A 2D sheet of orthorhombic InScTe3 (Cmc2_1) (1-layer) was studied in rVV10, where its ionization energy equals 5.27 eV.

Within vdW-DF-cx, the (11-20) face of trigonal RhNaRb2Br6 (P-3m1) (11.0 Å thin film) is found to have an ionization energy of 5.37 eV.

Within GGA-PBEsol, the (100) face of zircon-type lutetium orthovanadate (7.0 Å thin film) is found to have an ionization energy of 7.44 eV.

Within GGA-PBEsol, the (11-20) face of trigonal Al2InPSb2 (P3m1) (8.5 Å thin film) is found to have an ionization energy of 4.95 eV.